Computed values

AlBi3O6 (R3) by PBEsol => E_f -1.58 eV per atom